B3LYP-D4/C-PCM run on second transition state in the aqueous cleavage of the Si-P bond of Si(OH)3-PH2 (a cluster model of phosphorus-doped silicon) by HF, 3 further explicit waters, etchant at 1 mol/L, associative path; at this point: Si-P breaks and H transfer finished: d(Si–P) for the bond to the leaving group = 2.418 Å, absolute value of the imaginary frequency = 1100 cm⁻¹
HISS + transition-state theory with a kT/h prefactor run on an O vacancy near the interface of amorphous HfO2 on amorphous SiO2 (model 2), 5.3 Å into the amorphous SiO2 from interface 1, total charge 0, reaction: Si-Si + H2O → Si-OH + H-Si (remark: one path at one site in one model; not checked against measurements) finished: decadic logarithm of the forward rate constant in 1/s, corrected for zero-point energy, at 125 °C = 0.0, decadic logarithm of the forward rate constant in 1/s, corrected for zero-point energy, at 400 °C = 5.5, log10 k_−1 (k_−1 in s⁻¹, reverse step, ZPE-corrected) at 125 °C = -24.6, log10 k_−1 (k_−1 in s⁻¹, reverse step, ZPE-corrected) at 400 °C = -9.0
r2SCAN+rVV10 run on adsorbate-free Si0.25Ge0.75(001)-2×1, gain peak (mostly the antisymmetric deformation of CH3 bonded to Si) in the infrared difference spectrum (after less before, reacting groups only, field normal to the surface, 20 cm-1 line width) of the step SiH3CH3(g) → SiH2CH3* + H* (at the two atoms of one dimer (bare Si and bare Si)), 2.5 nm² supercell (remark: the product may have lower forms) finished: ν̃_harm = 1443 cm⁻¹
r2SCAN run on NbB2 (P6/mmm), Ga on B's site finished: Bader charge on Ga = -0.34 e, μ(Ga) = 0 μB, relaxation volume = 10.8 Å3, d_min(Ga-B) = 1.98 Å, d_min(Ga-Nb) = 2.56 Å
HSE06 (partly with r2SCAN force constants) + T-matrix and Boltzmann transport run on wurtzite BeO (P6_3mc, #186), Be-site La (La_Be), defects of charge +1 at 1 × 10²⁰ cm⁻³, no scattering by free electrons or holes (remark: the same calculation in r2SCAN missed its lab check on dopants that give free carriers; the defect's scattering is probably a little low) finished: average phonon-defect relaxation rate 1/τ at 3 THz, force-constant change only = 6.5 ns⁻¹, average phonon-defect relaxation rate 1/τ at 4 THz, force-constant change only = 34 ns⁻¹, average phonon-defect relaxation rate 1/τ at 6 THz, force-constant change only = 300 ns⁻¹, average phonon-defect relaxation rate 1/τ at 8 THz, force-constant change only = 200 ns⁻¹, average phonon-defect relaxation rate 1/τ at 12 THz, force-constant change only = 150 ns⁻¹, average phonon-defect relaxation rate 1/τ at 16 THz, force-constant change only = 160 ns⁻¹
harmonic transition-state theory on RPBE//rev-vdW-DF2 run on AlI3* dissociation to AlI2* and I* on the Al/Ni-terminated NiAl(110) surface at a preadsorbed PF3 coverage of 3.2 nm⁻², 0.94 nm² surface supercell (remark: it may split as it lands; the saddle has no imaginary mode on a rigid slab; the layer rearranges into a higher form than its reference, and a lower one may exist; an earlier saddle may be higher; may be too fast, as any rise to the separated fragments isn't counted; the reactant is unbound in this method, so this means little) finished: log10 kf(200 °C) in s⁻¹ = 10.9, log10 kf(300 °C) in s⁻¹ = 11.1, log10 kf(400 °C) in s⁻¹ = 11.2
HSE06 ΔSCF on r2SCAN+rVV10 geometries run on hydroxylated monoclinic ZrO2(-111) surface (4.5 bridging OH/nm²), N atom (bonded to 3 C; one of 2 alike) of intact adsorbed 1,3-dimethylimidazol-2-ylidene, at a coverage of 0.75/nm² (remark: its lab check passed, but had no case like this; a bond of the surface opens) finished: N 1s binding energy (referenced to the vacuum level of the adsorbate-free surface, calibrated to one measured line) = 405.86 eV
r2SCAN+rVV10//rev-vdW-DF2 run on surface-bound SiF on the (100) facet of rhodium, 1.16 nm² surface supercell finished: adlayer formation energy per adsorbate at 0.9 nm⁻², from HF(g), SiH4(g) and H2(g) = -4.13 eV, adlayer formation energy per adsorbate at 5.2 nm⁻², from HF(g), SiH4(g) and H2(g) = -4.22 eV, adlayer formation energy per adsorbate at 7.7 nm⁻², from HF(g), SiH4(g) and H2(g) = -4.17 eV, adlayer formation energy per adsorbate at 10.3 nm⁻², from HF(g), SiH4(g) and H2(g) = -3.95 eV, adlayer formation energy per adsorbate at 11.2 nm⁻², from HF(g), SiH4(g) and H2(g) = -3.82 eV, adlayer formation energy per adsorbate at 12.0 nm⁻², from HF(g), SiH4(g) and H2(g) = -3.68 eV
r2SCAN run on As1 B1 (F-43m, #216), Cd_B at the As core of the 30° Shockley partial dislocation, Burgers vector 1/6⟨112⟩, line along ⟨110⟩, glide plane (111), core structure: glide set, with its core atoms paired along the line, one defect per 13.5 Å of line (remark: not checked against measurements) finished: (0/-1) transition level above the bulk valence band maximum for the defect in bulk material = 0.16 eV
r2SCAN ΔSCF on HSE06 geometries run on HfSiO4 on Si(001), O atom (bonded to 1 Si at 1.62 Å and 1 Hf at 1.94 Å with an angle of 178°; 2.1 Å from the defect's centre; 0.5 Å into the amorphous HfSiO4 from the interface) at an O vacancy (charge 0; 0.4 Å into the amorphous HfSiO4 from the interface) in a stack (remark: atoms' shifts narrowly missed their lab check; one small model of the interface) finished: O 1s binding energy shift relative to the average inside the defect-free amorphous HfSiO4 = -0.61 eV
DD-r2SCAN run on cubic In2O3, O-site As (As_O), total spin moment of 0 μB in the +5 charge state and 1 μB in the +4 charge state, with a metastable structure in the +5 charge state (remark: it has rearranged away from the named sites; one charge is never the lowest (negative U); an unsure charge correction; the host also self-traps holes; such values missed their lab check) finished: vertical emission energy for radiative hole capture at charge state +4 = 0.30 eV
ωB97M-V/SMD//B3LYP-D4 with no outer waters run on aqueous conversion of [Ce(C3H3O4)(H2O)7]³⁺ (tricapped trigonal prismatic, singlet, ligand bound by 2 carboxyl O, protonated at carboxyl O) to [Ce(C3H4O4)(OH)(H2O)6]³⁺ (square antiprismatic, singlet, ligand bound by 1 carboxyl O, protonated at carboxyl O ×2), balanced by liquid water; ligand, in any protonation state: malonate (remark: not checked against measurements) finished: ΔG⦵ at 25 °C = 4.1 kJ/mol
PBE0-D3(BJ) on r2SCAN+rVV10 geometries run on amorphous SiOₓ with x = 1.75 (modelled as Si40O70), reaction Si-Si + HCl → Si-Cl + H-Si of one molecule with one Si-Si bond, at one 2.29 Å bond picked as typical, with the attacked Si bonded to 3 O and 1 Si, and the leaving Si to 3 O and 1 Si at angles of 108°, 109° and 111° to the bond (remark: the same calculation in r2SCAN+rVV10 missed its lab check on reaction energies; the glass is a bond-switching model) finished: ΔrE relative to the infinitely separated molecule and glass, negative if exoergic = 0.53 eV
r2SCAN+rVV10//rev-vdW-DF2 run on Si3H8* dissociation to SiH3SiH2SiH2* + H* on the (111) face of Si-terminated NiSi2 carrying 1.7 PF3 per nm², 1.15 nm² surface supercell (remark: the same calculation in rev-vdW-DF2 missed its lab check on clean surfaces' barriers; only an estimate, as no saddle converged; it binds differently on the clean surface) finished: TS energy shift, covered minus clean surface, gas-referenced = -0.10 eV
ωB97M-V/SMD//B3LYP-D4 with 12 explicit outer waters run on aqueous C4H5O5⁻, singlet, protonated at alcohol O and carboxyl O; ligand, in any protonation state: L-malate finished: avg. total IAO charge on outer H₂O = -0.28 e
CCSD(T)//ωB97X-D3(BJ) run on gas-phase dissociative electron attachment e⁻ + Zr(MeCp)Me → ZrMe⁻ + MeCp (remark: not checked against measurements) finished: reaction threshold energy from thermochemistry at 0 K = 3.89 eV